Simulation summary

A neutral Cr-on-W antisite in WCrMn4 (F-43m) (24-atom cell, from the pure elements) was studied in r2SCAN+rVV10 (remark: doubtful: the cells may differ in a second way, such as a distortion that only some of them made, so their differences needn't come from the stated change), where its defect formation energy equals 0.90 eV.
Within r²SCAN, a neutral H monovacancy in monoclinic caustic soda (24-atom cell, from the pure elements) is found to have a defect formation energy of 2.63 eV.
Within WC, a neutral Ga monovacancy (next to 4 Sb) in In2Ga3As3Sb2 (#119) (30-atom cell, from the pure elements) (remark: doubtful: it includes the strain energy of another functional's geometry) is found to have a defect formation energy of 2.16 eV.
Within MS0, a neutral Al monovacancy (next to 6 Al, 4 Ni and 4 Pt) in RuPtNi2Al4 (#99) (32-atom cell, from the pure elements) (remark: doubtful: it includes the strain energy of another functional's geometry) is found to have a defect formation energy of 2.22 eV.
A neutral Ga antisite on the In site (site 1 of 2) in ordered In0.75Ga0.25P (#121) (32-atom cell, from the pure elements) was studied in LDA (remark: doubtful: it includes the strain energy of another functional's geometry), where its defect formation energy equals -0.05 eV.
A neutral P antisite on the S site in NaPdPS4 (#69) (28-atom cell, from the pure elements) was studied in WC (remark: doubtful: it includes the strain energy of another functional's geometry), where its defect formation energy equals 1.68 eV.
A neutral native Ge interstitial in ordered Si0.5Ge0.4Sn0.1 (#8) (30-atom cell, from the pure elements) was studied in r2SCAN+rVV10, where its defect formation energy equals 4.02 eV.
Within r²SCAN, a neutral Pb monovacancy (site 3 of 3) in Pb6CdTe7 (#139) (28-atom cell, from the pure elements) (remark: doubtful: it includes the strain energy of another functional's geometry) is found to have a defect formation energy of 2.34 eV.